Calculated properties

At the r²SCAN+rVV10 level, MnTe3 (P2_1/c, monoclinic) shows a minimum interlayer atom–atom distance of 3.95 Å.
At the r²SCAN+rVV10 level, MnNb2Se6 (C2/m, monoclinic) shows a minimum interlayer atom–atom distance of 3.54 Å.
According to r²SCAN+rVV10, chromium antimony trisulfide (P2_1/m, monoclinic) has a minimum interlayer atom–atom distance of 3.71 Å.
According to r²SCAN+rVV10, Fe2VTe3 (P2_1/m, monoclinic) has a minimum interlayer atom–atom distance of 3.91 Å.
According to r²SCAN+rVV10, Co2PdTa4Se12 (C2/m, monoclinic) has a minimum interlayer atom–atom distance of 3.49 Å.
At the r²SCAN+rVV10 level, AsP5 (Cm, monoclinic) shows a minimum interlayer atom–atom distance of 3.56 Å.